Simulation summary

RuCl2 adsorbed on Al/Ru-terminated RuAl(110) | rev-vdW-DF2 | shortest bond from adsorbate Ru to surface Ru: 2.31 Å | d$_{min}$(Ru–Al), adsorbate Ru to surface Al: 2.41 Å | d$_{min}$(Cl–Ru), adsorbate Cl to surface Ru: 2.45 Å | d$_{min}$(Cl–Al), adsorbate Cl to surface Al: 2.84 Å | length of the longest Ru-Cl bond within the adsorbed species: 2.34 Å